DFT results

When GaAs (F-43m) with Y replacing 1.56% of the Ga atoms (3.4×10²⁰ cm⁻³) (periodic charge-neutral doping, pristine r2SCAN lattice constants, SOC not included) is calculated with DFT (r2SCAN) (remark: not checked against measurements), the band velocity relative to the undoped band's (corrected for the array's band folding, conduction band, at the level that one electron per dopant would reach) is 0.99, the spectral weight kept by the unfolded band (conduction band, at the level that one electron per dopant would reach) is 95 %, the share of the band on Y (conduction band, at the level that one electron per dopant would reach) is 0.8 % and the share of the band on the replaced atom before doping (conduction band, at the level that one electron per dopant would reach) is 0.9 %.

When F-43m GaP with [S_P] = 1.5×10²¹ cm⁻³ (6.25% of P sites) (periodic charge-neutral doping, pristine r2SCAN lattice constants, SOC not included) is calculated with DFT (r2SCAN) (remark: not checked against measurements), the band velocity relative to the undoped band's (corrected for the array's band folding, at the Fermi surface) is 0.98, the spectral weight kept by the unfolded band (at the Fermi surface) is 88 %, the share of the band on S (at the Fermi surface) is 4.9 % and the share of the band on the replaced atom before doping (at the Fermi surface) is 2.5 %.